Computed values

monoclinic La3RhZn [No. 12] was studied in r2SCAN, where its electrons per atom (filled shells, Zn 3d) equals 9.9 and its band centre from the Fermi level (filled shells, Zn 3d) equals -7.02 eV.

Within r2SCAN+rVV10, trigonal SrYInBr6 [No. 163] is found to have an electrons per atom (filled shells, Y 4d) of 1.7, an electrons per atom (filled shells, In 5s) of 2.0, a band centre from the valence band top (filled shells, In 5s) of -2.26 eV, an electrons per atom (filled shells, In 5p) of 0.8, an electrons per atom (filled shells, Br 4p) of 5.5 and a band centre from the valence band top (filled shells, Br 4p) of -2.47 eV.

monoclinic KYbSiS4 [No. 4] was studied in r2SCAN, where its electrons per atom (filled shells, S 3p) equals 4.7 and its band centre from the valence band top (filled shells, S 3p) equals -1.82 eV.

cubic double perovskite Ba2BiTaO6 was studied in r2SCAN, where its electrons per atom (filled shells, Ta 5d) equals 2.4, its band centre from the valence band top (filled shells, Ta 5d) equals -4.68 eV, its electrons per atom (filled shells, O 2p) equals 5.1 and its band centre from the valence band top (filled shells, O 2p) equals -3.20 eV.

Rb4CuSi2O7 [P-1] was studied in r2SCAN+U, where its electrons per atom (filled shells, Rb 4p) equals 6.0, its band centre from the valence band top (filled shells, Rb 4p) equals -9.89 eV, its electrons per atom (filled shells, Cu 3d) equals 9.3, its band centre from the valence band top (filled shells, Cu 3d) equals -3.63 eV, its electrons per atom (filled shells, Si 3p) equals 0.9 and its band centre from the valence band top (filled shells, Si 3p) equals -4.29 eV.

Within r2SCAN+U, triclinic MgCoSn2V3(PO4)6 [No. 1] is found to have an electrons per atom (filled shells, V 3d) of 3.0, a band centre from the valence band top (filled shells, V 3d) of -2.93 eV, an electrons per atom (filled shells, P 3p) of 1.0, a band centre from the valence band top (filled shells, P 3p) of -6.59 eV, an electrons per atom (filled shells, O 2p) of 5.0 and a band centre from the valence band top (filled shells, O 2p) of -4.42 eV.

Zr3MnGa3Ge2 [P-62m] was studied in r2SCAN, where its electrons per atom (filled shells, Ga 4p) equals 2.2, its band centre from the Fermi level (filled shells, Ga 4p) equals -4.16 eV, its electrons per atom (filled shells, Ge 4s) equals 1.2, its band centre from the Fermi level (filled shells, Ge 4s) equals -9.76 eV, its electrons per atom (filled shells, Ge 4p) equals 3.0 and its band centre from the Fermi level (filled shells, Ge 4p) equals -3.85 eV.

Within r2SCAN, hexagonal YAuSb [No. 194] is found to have an electrons per atom (filled shells, Y 4d) of 2.1, a band centre from the Fermi level (filled shells, Y 4d) of -3.41 eV, an electrons per atom (filled shells, Au 5d) of 9.6, a band centre from the Fermi level (filled shells, Au 5d) of -5.79 eV, an electrons per atom (filled shells, Sb 5s) of 1.6 and a band centre from the Fermi level (filled shells, Sb 5s) of -10.57 eV.

orthorhombic BaAgZnIn2 [No. 44] was studied in r2SCAN, where its electrons per atom (filled shells, In 5s) equals 1.4, its band centre from the Fermi level (filled shells, In 5s) equals -5.50 eV, its electrons per atom (filled shells, In 5p) equals 2.7 and its band centre from the Fermi level (filled shells, In 5p) equals -2.33 eV.

orthorhombic Ba4Cu2Sc2O9 [No. 69] was studied in r2SCAN+U, where its electrons per atom (filled shells, Ba 5p) equals 5.9, its band centre from the valence band top (filled shells, Ba 5p) equals -10.94 eV, its electrons per atom (filled shells, Cu 3d) equals 9.3, its band centre from the valence band top (filled shells, Cu 3d) equals -3.70 eV, its electrons per atom (filled shells, Sc 3d) equals 1.3 and its band centre from the valence band top (filled shells, Sc 3d) equals -2.20 eV.

monoclinic K3Tl2O4 [No. 15] was studied in r2SCAN, where its electrons per atom (filled shells, K 3p) equals 5.9, its band centre from the Fermi level (filled shells, K 3p) equals -14.54 eV, its electrons per atom (filled shells, Tl 6s) equals 1.0, its band centre from the Fermi level (filled shells, Tl 6s) equals -6.57 eV, its electrons per atom (filled shells, Tl 6p) equals 0.8 and its band centre from the Fermi level (filled shells, Tl 6p) equals -3.86 eV.

Within r2SCAN+U, trigonal AgNiIrF6 [No. 163] is found to have an electrons per atom (filled shells, F 2p) of 5.6 and a band centre from the valence band top (filled shells, F 2p) of -5.44 eV.